crystal & case & functional & remark & minimum bond length from adsorbed-species silicon to surface nickel [Å] & minimum bond length from adsorbed-species hydrogen to surface nickel [Å] & minimum bond length from adsorbed-species chlorine to surface nickel [Å] & maximum Cl–Si bond distance in the adsorbate [Å] & d_Si–H of the adsorbed species [Å] \\
\hline
SiHCl3 adsorbate on delta-Ni2Si(100) indexed with b < a < c, Ni termination, precovered with PF3 at 2.9 nm⁻² & supercell area of 1.05 nm² & rev-vdW-DF2 & the layer rearranges into a higher form than its reference, and a lower one may exist; an adsorbed state may be short-lived; it may split as it lands & 2.20 & 1.50 & 2.29 & 2.19 & 1.83 \\